crystal; space group; functional; result
orthorhombic Mg₃AlSb₃; Pnma; r²SCAN shifted to the HSE06 gap + SOC; "refractive index at long wavelengths 4.04; electronic permittivity 16.3; refractive index at 589 nm 4.97; birefringence at long wavelengths 0.240; birefringence at 589 nm 0.323; onset of direct absorption at 1 per μm 1.17 eV"
Mn(SO4)F; C2/c; r²SCAN+U shifted to the HSE06 gap; "refractive index at long wavelengths 1.84; electronic permittivity 3.39; refractive index at 589 nm 1.96; birefringence at long wavelengths 0.357; birefringence at 589 nm 0.509; onset of direct absorption at 1 per μm 2.68 eV"
monoclinic Na₂TlRuCl₈; P2/m; r²SCAN+rVV10 shifted to the HSE06 gap; "refractive index at long wavelengths 2.05; electronic permittivity 4.20; refractive index at 589 nm 2.28; birefringence at long wavelengths 0.360; birefringence at 589 nm 0.643; onset of direct absorption at 1 per μm 2.16 eV"
monoclinic NiNb₂O₆; C2/m; r²SCAN+U shifted to the HSE06 gap; "refractive index at long wavelengths 2.35; electronic permittivity 5.54; refractive index at 589 nm 2.46; birefringence at long wavelengths 0.284; birefringence at 589 nm 0.332; Abbe number 16"
K2AcIO6; Fm-3m; r²SCAN shifted to the HSE06 gap; "refractive index at long wavelengths 1.79; electronic permittivity 3.19; refractive index at 589 nm 1.81; Abbe number 47; onset of direct absorption at 1 per μm 5.35 eV; theoretical onset above band gap 0.79 eV"
NaGeP; R3m; r²SCAN+rVV10 shifted to the HSE06 gap; "refractive index at long wavelengths 2.99; electronic permittivity 8.96; refractive index at 589 nm 3.54; birefringence at long wavelengths 0.402; birefringence at 589 nm 0.439; onset of direct absorption at 1 per μm 2.23 eV"
orthorhombic GaPoBr; Pnnm; r²SCAN+rVV10 shifted to the HSE06 gap; "refractive index at long wavelengths 2.69; electronic permittivity 7.26; refractive index at 589 nm 3.13; birefringence at long wavelengths 0.313; birefringence at 589 nm 0.764; onset of direct absorption at 1 per μm 2.09 eV"
monoclinic YSb₃O₉; P2₁/m; r²SCAN shifted to the HSE06 gap; "refractive index at long wavelengths 1.95; electronic permittivity 3.81; refractive index at 589 nm 1.99; birefringence at long wavelengths 0.047; birefringence at 589 nm 0.047; Abbe number 32"
rhombohedral CsBO₂; R3̄c; r²SCAN shifted to the HSE06 gap; "refractive index at long wavelengths 1.58; electronic permittivity 2.51; refractive index at 589 nm 1.60; birefringence at long wavelengths 0.057; birefringence at 589 nm 0.060; Abbe number 64"
triclinic C₁₅H₁₃ClN₂O₂S; P1̄; r²SCAN+rVV10 shifted to the HSE06 gap; "refractive index at long wavelengths 1.87; electronic permittivity 3.49; refractive index at 589 nm 1.95; birefringence at long wavelengths 0.451; birefringence at 589 nm 0.546; Abbe number 12"
Cs3Rb2NpO6; C2/m; r²SCAN shifted to the HSE06 gap + SOC; "refractive index at long wavelengths 1.83; electronic permittivity 3.36; refractive index at 589 nm 1.88; birefringence at long wavelengths 0.030; birefringence at 589 nm 0.035; Abbe number 23"
Rb4TlBr5; I4/m; r²SCAN shifted to the HSE06 gap + SOC; "refractive index at long wavelengths 1.73; electronic permittivity 2.98; refractive index at 589 nm 1.77; birefringence at long wavelengths 0.013; birefringence at 589 nm 0.022; Abbe number 22"